{"formula": "Ir atom dissolved interstitially in amorphous Ru37Ta37N26", "case": "largest interstitial voids as initial sites, relaxed, arithmetic mean over sites", "xc": "r2SCAN", "remark": "not checked against measurements; a learned potential made the glass", "solution energy (against bulk Ir) [eV]": 1.04}
{"formula": "Ru (ruthenium)", "sg": "Fm-3m", "case": "copper on a ruthenium site at a coherent twin boundary (CTB) on (111)", "xc": "r2SCAN", "remark": "not checked against measurements; the reference site may not be converged", "segregation energy (on the site nearest the fault plane, negative if bound) [eV]": 0.107, "segregation energy (on the lowest site near the fault, negative if bound) [eV]": -0.083}
{"formula": "non-polar orthorhombic (Pbcn) HfO2 with Zr on 25% of the cation sites, with the dopants filling adjacent cation planes in turn, normal to the polar phase's a axis", "case": "fully relaxed Hf24Zr8O64 supercell", "xc": "r2SCAN", "remark": "not checked against measurements", "energy relative to the polar Pca21 phase [meV per formula unit]": 34.1}
{"formula": "the gas-phase dissociative electron attachment e⁻ + C2F5CH2OH → CF3CF2CH2 + OH⁻", "case": "parent molecule: 2,2,3,3,3-pentafluoro-1-propanol", "xc": "r2SCAN-D4//ωB97X-D3(BJ)", "remark": "not checked against measurements", "thermochemical threshold energy at 0 K [eV]": 2.09}
{"formula": "Au (gold)", "sg": "Fm-3m", "case": "Ta_Au at the (111) intrinsic stacking fault", "xc": "r2SCAN", "remark": "not checked against measurements", "segregation energy (on the site nearest the fault plane, negative if bound) [eV]": 0.085, "segregation energy (on the lowest site near the fault, negative if bound) [eV]": 0.013}
{"formula": "amorphous phase of InGaZnO4 (3 K/ps quench)", "case": "O atom (bonded to 1 Ga and 3 Zn; 3.42 Å from the defect) at an O vacancy (charge +2; the missing O was bonded to 2 In and 1 Ga; nearest metals In at 2.5 Å, In at 2.6 Å, Ga at 2.6 Å, Ga at 3.2 Å and Zn at 3.2 Å)", "xc": "r2SCAN", "remark": "not checked against measurements; a learned potential made the glass; without the cell's charged background, about 0.2 eV higher per unit of positive charge; with the core hole its sign may differ", "initial-state O 1s binding-energy shift (relative to its element's mean in the defect-free film) [eV]": 0.30, "initial-state O 1s binding-energy shift (relative to the same atom without the defect) [eV]": 0.17}
{"formula": "gas-phase silylation SiH2Cl2 + SiH2Cl2 → SiHCl2SiHCl2 + H2", "xc": "transition-state theory with Eckart tunneling on CCSD(T)//ωB97X-D3(BJ)", "remark": "not checked against measurements", "log10 of the rate constant in cm³ molecule⁻¹ s⁻¹ (100 °C, high-pressure limit)": -54.2, "log10 of the rate constant in cm³ molecule⁻¹ s⁻¹ (200 °C, high-pressure limit)": -45.9, "log10 of the rate constant in cm³ molecule⁻¹ s⁻¹ (300 °C, high-pressure limit)": -40.4, "log10 of the rate constant in cm³ molecule⁻¹ s⁻¹ (400 °C, high-pressure limit)": -36.5}
{"formula": "am-HfO2 with 6.7 F per nm² of surface", "case": "reaction Hf* + 4 F* + 3 Hhfac(g) → Hf vacancy + HfF(hfac)3(g) + 3 HF(g) at a top Hf atom (originally bonded to 5 F and 1 O), in-plane supercell area: 1.19 nm2", "xc": "HSE06-D3(BJ)//r2SCAN+rVV10", "remark": "r2SCAN+rVV10 missed its lab check on which materials etch; one patch of a glass that a learned potential made; the surface is metastable, as it has a lower form", "overall reaction energy per atom removed [eV]": 3.52}
{"formula": "SiO2(101) (α-cristobalite, 4.9 single SiOH/nm²)", "case": "full inhibitor layer of (dimethylamino)trimethylsilane (bound by SiMe3(NMe2) + H* → SiC3H9* + C2H7N), supercell area 1.63 nm², surface density 2.5 molecules per nm²", "xc": "optB88-vdW//r2SCAN+rVV10", "remark": "r2SCAN+rVV10 missed its lab check on layers' densities and losses", "mean reaction energy per molecule [eV]": -1.08, "reaction energy of putting back the most weakly held molecule [eV]": -1.08}
{"formula": "the gas-phase oxidative addition Mo(CO)5 + SiH2Cl2 → MoH(SiHCl2)(CO)5", "xc": "PW6B95-D3(BJ)//ωB97X-D3(BJ)", "remark": "the same calculation in ωB97M-V missed its lab check on transition metals' reaction enthalpies; the bond is only partly broken in the product", "reaction enthalpy at 298 K [kJ/mol]": -75.3}
{"formula": "Cu (copper)", "sg": "Fm-3m", "case": "Mo_Cu–Cl_Cu defect pair, supercell of 108 sites, pair distance 4.56 Å, ideal sites 4.37 Å apart, 2 shared host neighbours", "xc": "r2SCAN", "change in the relaxation volume on pairing [Å³]": 0.0, "largest displacement of a host atom [Å]": 0.11, "Bader charge of Mo [e]": 0.55, "shortest Mo-Cu distance [Å]": 2.55, "displacement of Mo off the lattice site [Å]": 0.01, "Bader charge of Cl [e]": -0.61}
{"formula": "hexafluorobutadiene adsorbed on Si(100)-(2×1), with one OH and one H on each dimer, and every OH on the same side of the row", "case": "coverage 0.85 per nm², reacted: split into C4F5 (on Si) and F (on Si), 1 C-F bond opened", "xc": "rev-vdW-DF2//r2SCAN+rVV10", "remark": "not checked against measurements; other products may be lower", "reactive adsorption energy from the gas (negative if exothermic) [eV]": -2.60}